Calculated properties

amorphous In-Ga oxide (In:Ga = 1:5), O atom (bonded to 3 Ga; 3.98 Å from the defect) at interstitial H (charge -1; as a hydroxyl; nearest metals Ga at 2.4 Å, Ga at 2.5 Å, In at 2.6 Å, Ga at 3.0 Å and Ga at 3.1 Å) by LAK on r²SCAN geometries (remark: such values missed their lab check; a learned potential made the glass; metals trap two of the electrons, and in HSE06 such forms are almost never as stable as charge +1) => ¹⁷O quadrupole coupling constant (C_Q) 5.28 MHz
surface reaction SiH2Cl2_ad → SiHCl2_ad + H_ad on Si-terminated Mo3Si(110) in the presence of 17.0 coadsorbed O per nm², 1.35 nm² cell by harmonic transition-state theory on rev-vdW-DF2 (remark: this method missed its lab check on clean surfaces' barriers; the layer has a lower arrangement that the search missed; the barrier may be too high, as the path starts above the reactants' lowest state; the surface itself rearranges; counts from the reactant's rearranged layer; the top may be too high, as its layer is in a higher form than the reactant's; the search may have missed a lower arrangement of the layer; may include a further rebuilding of the surface) => log10(s_r) at 300 °C, with s_r the reactive sticking coefficient without blocking by the layer -55.7
[Fe(H2O)6]³⁺(aq) + C5H7NO4²⁻(aq) ⇌ [Fe(C5H8NO4)(OH)(H2O)3]⁺(aq) + 2 H2O, ligand, in any protonation state: L-glutamate by ωB97M-V/SMD//B3LYP-D4 with no outer waters (remark: this method missed its lab check; the method's mean absolute error on like measurements is 9.3 log units) => log10 K_assoc at T = 25 °C 33.8, standard reaction Gibbs energy at 25 °C -193.0 kJ/mol
α-cristobalite SiO2(101) with 2.4 trimethylsilyl ether groups/nm² and 2.4 OH/nm², one impact of a neutral 25 eV Ar atom, incident along the normal, aimed at a point 0.1 Å from the highest Si atom, on a line that passes 0.87 Å from H 2.2 Å above the top and 1.28 Å from C 1.2 Å above the top, slab at 0 K, depths below the host's highest atom, negative above it by r²SCAN molecular dynamics (remark: one trajectory, not a mean) => projectile depth d(t = 40.6 fs) -1.43 Å, projectile depth d(t = 46.2 fs) -1.31 Å, projectile depth d(t = 96.6 fs) -2.15 Å, projectile depth d(t = 142.1 fs) -3.11 Å, projectile depth d(t = 164.7 fs) -3.58 Å, projectile depth d(t = 210.4 fs) -4.55 Å
1T-HfS2 (P-3m1), Ag on Hf's site by DD-RSH-CAM (remark: a charge may not be stable) => max. stable charge state q 1 e
fluorinated hexagonal La2O3(0001) with F in a reconstructed form, loaded with 5.0 HF molecules per nm², 1.20 nm² cell by r²SCAN+rVV10 (remark: a rebuilt layer, which a real surface needn't reach) => highest occupied energy level in the top half of the slab with respect to vacuum -5.89 eV, conduction band edge of the slab's upper half on the absolute (vacuum) scale -0.74 eV
non-crystalline In–Ga–Zn oxide with [In]:[Ga]:[Zn] = 1:4:1, Ga atom (neighbours O at 1.81, 1.85, 1.90 and 2.02 Å; nearest metal Ga at 3.15 Å; 1.64 Å from the defect) at an O vacancy (charge +2; the missing O was bonded to 3 Ga; nearest metals Ga at 1.6 Å, Ga at 2.3 Å, Ga at 3.0 Å, Ga at 3.2 Å and Ga at 3.3 Å) by LAK on r²SCAN geometries (remark: such values missed their lab check; a learned potential made the glass; includes a lasting rearrangement of the glass) => NQCC C_Q for Ga-71 25.4 MHz, quadrupolar asymmetry parameter η_Q 0.19
isolated V adatom on V(110) by PBEsol (remark: functionals disagree on its spin) => shortest distance to an V atom at the transition state of the lowest-barrier hop 2.23 Å, elevation above the unadsorbed surface's outermost atom at the activated state of the easiest hop 1.70 Å, net atomic charge from Bader analysis at the saddle of the easiest hop 0.05 e, magnitude of the adatom's Hirshfeld magnetic moment (spin only) at the easiest hop's transition state 1.68 Bohr magnetons
α-Al2O3(1-102) following HBr adsorption on the bare surface to θ = 1.6 nm⁻², 1.22 nm² cell by r²SCAN+rVV10 => E_vac(modified) − E_vac(unmodified), each relative to the potential deep in the slab 0.99 eV
bilayer of WSiGeN4 (N-Ge-N-W-N-Si-N from the bottom) on WSiGeN4 (N-Si-N-W-N-Ge-N from the bottom) sliding from AbBcBbA BaAcAaB to AbBcBbA CbBaBbC stacking, sites lettered from the bottom, anions in capitals by r²SCAN+rVV10 (remark: not checked against measurements) => in-plane lattice constant held at the single-layer value 2.945 Å, magnitude of the dipole-induced potential step across an isolated WSiGeN4 layer on this lattice 0.501 V, interlayer binding energy (in AbBcBbA BaAcAaB stacking) 30.14 meV/Å², sliding barrier (out of AbBcBbA BaAcAaB stacking) 40.46 meV per unit cell, sliding barrier per area (out of AbBcBbA BaAcAaB stacking) 5.388 meV/Å², sliding barrier (out of AbBcBbA CbBaBbC stacking) 2.23 meV per unit cell
ordered Ga0.75Al0.25P (P-43m, No. 215), C replacing Al, an ordered alloy by DD-RSH-CAM (remark: a further charge may be stable; this method missed its lab check) => max. stable charge state q 1 e, lowest stable charge state -1 e
gas-phase protolysis Pt(CH3)3Cp + CH3CH2OH → Pt(CH3CH2O)(CH3)2Cp + CH4 by r²SCAN-D4//ωB97X-D3(BJ) (remark: the same calculation in ωB97M-V missed its lab check on transition metals' reaction enthalpies) => Δ_rH(298 K) 9.4 kJ/mol
bare GaAs(110), C atom (in C2H6N; bonded to 3 H and N; one of 2 alike) of the adsorbed product of the step Hf(NMe2)4 → Hf(NMe2)3* + NMe2*, coverage 0.74 per nm² by PBEsol ΔSCF on r²SCAN+rVV10 geometries (remark: not checked against measurements; the product may have lower forms) => C 1s core-level shift (CLS) vs. C bonded to 3 H and N in gas-phase TDMAH, averaged over 8 such atoms -0.88 eV
unsupported 6-cation-layer (001) slab cleaved from ferroelectric o-ZrO2 (Pca21), polar axis c, 1×2 cell, with 2 × (OH⁻ added on the positive face and H⁺ added on the negative face), doped with 1 Ca for Zr and 1 O vacancy per 53 Å² cell, dopants in the outermost cation layer at the polarization's negative face by LDA on r²SCAN+rVV10 geometries (remark: not checked against measurements; includes a lasting rearrangement of the host) => E_sol(Ca) per Ca, rocksalt CaO absorbed, monoclinic ZrO2 expelled -0.908 eV per Ca
ordered Hf0.5Zr0.5O2 (P21, No. 4), Pt in an interstitial position, an ordered alloy by r²SCAN => nearest-neighbor Pt-O distance (charge state +4) 1.98 Å, nearest-neighbor Pt-O distance (charge state 0) 2.02 Å, nearest-neighbor Pt-Hf distance (charge state -4) 2.38 Å
bare GaN(10-10), ordered monolayer of the alcohol C8H18O (R-OH → RO* + H*, R = octyl, H* on a surface anion), 3.04 molecules per nm², 1 per cell by r²SCAN+rVV10 on rev-vdW-DF2 geometries (remark: this kind of calculation missed its lab check; such changes were mostly too negative) => work function change upon coating (vacuum level shift, no band bending) 0.00 eV
Ga-Zn-O in the amorphous phase (Ga:Zn at. ratio 5:1), metal with a share of the trapped electrons at interstitial H (charge -1; with two electrons trapped on metals) by HSE06 ΔSCF on r²SCAN geometries (remark: not checked against measurements; a learned potential made the glass; without the cell's charged background, about 0.2 eV higher per unit of positive charge; some sites may ionize in a larger cell; some sites aren't minima in HSE06; most sites include a lasting rearrangement of the glass) => Ga 2p ⟨ΔE_b⟩ over 57 Ga sites (zero at the mean Ga binding energy of the film without defects) -0.55 eV, lowest shift in Ga 2p core-electron binding energy (ΔCEBE) among 57 gallium sites, measured from the gallium mean in the defect-free film -1.31 eV, highest Ga 2p core-level shift among 57 Ga sites, relative to the mean Ga 2p binding energy of the defect-free film 0.05 eV, ΔE_B(Ga 2p) relative to the Ga average in the defect-free film (mean of the 49 sites coordinated to 3 O) -0.55 eV, ΔE_B(Ga 2p) relative to the Ga average in the defect-free film (mean of the 8 sites coordinated to 4 O) -0.59 eV
β-Ga2O3 (C2/m), Ba on Ga's site, tetrahedral Ga site, charge -1, no free-carrier scattering, 1e20 defects/cm³ by PBEsol (partly with r²SCAN force constants) + T-matrix and Boltzmann transport (remark: the same calculation in r2SCAN missed its lab check on dopants that give free carriers; the defect's scattering is probably a little low; the longest shear waves are probably too slow) => average inverse relaxation time for phonon-defect scattering at 1 THz 5.4 ns⁻¹
Hf2Si2O5N2 glass, reaction Si-O + H2 → Si-H + H-O of one molecule with one Si-O bond, at one 1.66 Å bond picked as typical, with the attacked Si bonded to 2 O and 2 N, and the leaving O to 1 Si and 2 Hf at angles of 92° and 97° to the bond by rev-vdW-DF2 on r²SCAN+rVV10 geometries (remark: not checked against measurements; a learned potential made the glass; the search is unsure in glasses with a metal) => ΔE(free molecule + empty glass → pre-reaction complex) 0.91 eV
the Σ3 (55-1)/(117)[1-10] asymmetric tilt grain boundary in CsCl-type IrAl by PBEsol + Landauer transport (remark: the same calculation in r2SCAN missed its lab check on pure metals' clean boundaries; a lower structure may exist; may not be converged) => resistance-area product 8.54 fΩ m², average probability that an electron coming from the (55-1) grain is reflected 73.2 %, average probability that an electron coming from the (117) grain is reflected 74.6 %, G/A (Landauer) 0.08649 ×10¹⁵ S/m²
silicon-I, substitutional Pt atom adjacent to a substitutional Se atom, net spin 1 μB at charge +1 and 2 μB at charge 0 by HSE06 (remark: the spin is unsure; such values missed their lab check) => E(q = +1, R_eq of q = 0) − E(q = +1, R_eq of q = +1) 0.13 eV, Huang–Rhys S of the final charge state +1 after a vertical transition at the geometry of charge state 0 6.2, ħΩ (charge +1, +1/0 configuration coordinate) 21 meV, E(q = 0, R_eq of q = +1) − E(q = 0, R_eq of q = 0) 0.12 eV, Huang–Rhys S of the final charge state 0 after a vertical transition at the geometry of charge state +1 6.0, ħΩ (charge 0, +1/0 configuration coordinate) 20 meV
tungsten carbide (WC) (P-6m2, No. 187), WC-type structure, in tension along [10-11], other stresses relaxed by r²SCAN => length of the most stretched W–C bond at 0% tensile strain 2.199 Å, length of the most stretched W–C bond at 1% tensile strain 2.218 Å, length of the most stretched W–C bond at 2.5% tensile strain 2.248 Å, length of the most stretched W–C bond at 5% tensile strain 2.305 Å, length of the most stretched W–C bond at 7.5% tensile strain 2.369 Å, length of the most stretched W–C bond at 10% tensile strain 2.454 Å
thermal ALD of Mo5Si3 on Si-terminated Mo5Si3(110) from MoOCl4, then SiHCl3, then H2, doses: 10 Pa for 2 s then 100 Pa for 10 s then 100 Pa for 10 s, with 5 s purges by a mean-field microkinetic model on rev-vdW-DF2 (worse than guessing on published processes) (remark: this model missed its lab check; some by-products' volatility is assumed; saturation is unsure, as dense layers rebuild the surface; etching; that may be false, as this functional puts deposition too far uphill; the amount may depend on the film's assumed reach; etching may be this functional's error) => net Mo growth per cycle at 400 °C -9.4 atoms/nm², net Si growth per cycle at 400 °C -5.6 atoms/nm²
regular Si-Si bond with added 2 Cl near the interface of nitrided SiO2 on Si(001), 1.2 Å into the Si from interface 1 by HISS (remark: one site in one model; the passivant doesn't stay bonded at the defect; the defect moves or rebonds away from this site; the same calculation in HSE06 missed its lab check) => ε(0/-2) − E_VBM, Si 1.40 eV